First-principles data

The reaction Al* + F* + SiI4(g) → AlI* + SiFI3(g) at a top Al atom (originally bonded to 2 O and 2 F) on amorphous Al2O3 with 7.2 F per nm² (1.11 nm² cell) was studied in RPBE//r²SCAN+rVV10 (remark: not checked against measurements; one patch of a glass that a learned potential made; the surface is metastable, as it has a lower form), where its reaction energy of ligand uptake equals -0.02 eV. Within rev-vdW-DF2//r²SCAN+rVV10, the reaction Rh(HCOO)2* + HCOOH(g) → Rh(HCOO)3* + 0.5 H2(g) at the added Rh atom (originally bonded to 3 Rh) on Rh(111) with a single adatom (1.55 nm² cell) (remark: not checked against measurements; a state may be metastable; its electronic state is in doubt; r2SCAN+rVV10's magnetism here may be an artefact) is found to have a reaction energy of ligand uptake of -0.50 eV. Within ωB97M-V//r²SCAN+rVV10, the reaction Zr(C2H5)* + F* + C2H6(g) → Zr(C2H5)2* + HF(g) at the added Zr atom (originally bonded to 6 F) on β-ZrF<sub>4</sub>(100) with one extra ZrF<sub>4</sub> unit (1.54 nm² cell) (remark: not checked against measurements) is found to have a reaction energy of ligand uptake of 2.27 eV. The reaction Hf(hfac)3* + F* + Hhfac(g) → Hf(hfac)4* + HF(g) at a top Hf atom (originally bonded to 5 F and 1 O) on amorphous HfO<sub>2</sub> with 6.7 F/nm² (1.19 nm² cell) was studied in HSE06-D3(BJ)//r²SCAN+rVV10 (remark: not checked against measurements; a state may be metastable; crowded by its periodic images; one patch of a glass that a learned potential made; the surface is metastable, as it has a lower form), where its reaction energy of ligand uptake equals 1.61 eV. The reaction In(dmae)2* + Hdmae(g) → In(dmae)3* + H* (on O) (dmae = 2-dimethylaminoethoxide) at a top In atom (originally bonded to 5 O) on (111)-oriented bixbyite In<sub>2</sub>O<sub>3</sub> with a clean surface (1.78 nm² cell) was studied in ωB97M-V//r²SCAN+rVV10 (remark: not checked against measurements; a state may be metastable; crowded by its periodic images; the last uptake includes an O atom's return to its site), where its reaction energy of ligand uptake equals -0.89 eV. The reaction Al(CH3)* + F* + CH4(g) → Al(CH3)2* + HF(g) at a top Al atom (originally bonded to 5 F) on (11-20) facet of α-AlF<sub>3</sub> (1.39 nm² cell) was studied in RPBE//r²SCAN+rVV10 (remark: not checked against measurements; a state may be metastable), where its reaction energy of ligand uptake equals 3.19 eV. Within r²SCAN+rVV10, the reaction Hf(SCH3)* + F* + CH3SH(g) → Hf(SCH3)2* + HF(g) at a top Hf atom (originally bonded to 6 F) on HfF<sub>4</sub>(100) facet (1.52 nm² cell) (remark: not checked against measurements; a state may be metastable) is found to have a reaction energy of ligand uptake of 0.80 eV. The reaction Ga(NMe2)2* + F* + Ga(NMe2)3(g) → Ga(NMe2)3* + GaF(NMe2)2(g) at a top Ga atom (originally bonded to 5 F) on GaF<sub>3</sub>(01-12) surface at its five-coordinated site (2.01 nm² cell) was studied in r²SCAN+rVV10 (remark: not checked against measurements; a state may be metastable), where its reaction energy of ligand uptake equals -0.47 eV. The reaction Zr(NMe2)* + F* + Ga(NMe2)3(g) → Zr(NMe2)2* + GaF(NMe2)2(g) at a top Zr atom (originally bonded to already come out onto the surface, 6.4 Å from its site, and has 6 F) on fluorinated m-ZrO<sub>2</sub>(-111) with 18.0 F/nm² (in a rebuilt form of the surface, 1.33 nm² cell) was studied in rev-vdW-DF2//r²SCAN+rVV10 (remark: not checked against measurements; includes a rearrangement of the surface; the surface has many rebuilt forms, and lower ones may exist; the surface is metastable, as it has a lower form), where its reaction energy of ligand uptake equals 0.22 eV. The reaction Ga* + F* + Hacac(g) → Ga(acac)* + HF(g) at a top Ga atom (originally bonded to 3 F and 2 O) on fluorinated β-Ga2O3(010), with 11.6 F per nm² (1.37 nm² cell) was studied in RPBE//r²SCAN+rVV10 (remark: not checked against measurements; the surface is metastable, as it has a lower form), where its reaction energy of ligand uptake equals -0.10 eV. Within ωB97M-V//r²SCAN+rVV10, the reaction La* + N2H4(g) → La(N2H4)* at a top La atom (originally bonded to 9 F) on LaF3(0001) (1.33 nm² cell) (remark: not checked against measurements) is found to have a reaction energy of ligand uptake of -1.07 eV. Within HSE06-D3(BJ)//r²SCAN+rVV10, the reaction Y(CH3)* + F* + CH4(g) → Y(CH3)2* + HF(g) at a top Y atom (originally bonded to 3 O and 3 F) on fluorinated (111) surface of cubic bixbyite Y<sub>2</sub>O<sub>3</sub>, 3.1 F atoms/nm² (1.94 nm² cell) (remark: not checked against measurements; a state may be metastable) is found to have a reaction energy of ligand uptake of 2.90 eV. The reaction Ti* + HCOOH(g) → Ti(HCOO)* + H* (on O) at a top Ti atom (originally bonded to 5 O) on bare anatase TiO<sub>2</sub>(101) surface (1.55 nm² cell) was studied in RPBE//r²SCAN+rVV10 (remark: not checked against measurements), where its reaction energy of ligand uptake equals -0.27 eV. The reaction Li* + NH3(g) → Li(NH3)* at a top Li atom (originally bonded to 5 F) on LiF(100) facet (1.18 nm² cell) was studied in ωB97M-V//r²SCAN+rVV10 (remark: not checked against measurements), where its reaction energy of ligand uptake equals -0.37 eV. The reaction Zr* + F* + Al(CH3)3(g) → Zr(CH3)* + AlF(CH3)2(g) at the added Zr atom (originally bonded to 6 F) on β-ZrF<sub>4</sub>(100) with one extra ZrF<sub>4</sub> unit (1.54 nm² cell) was studied in RPBE//r²SCAN+rVV10 (remark: not checked against measurements), where its reaction energy of ligand uptake equals 0.33 eV. Within RPBE//r²SCAN+rVV10, the reaction Zn* + CH3SH(g) → Zn(SCH3)* + H* (on O) at a top Zn atom (originally bonded to 3 O) on clean wurtzite ZnO(10-10) surface (1.34 nm² cell) (remark: not checked against measurements) is found to have a reaction energy of ligand uptake of -1.32 eV.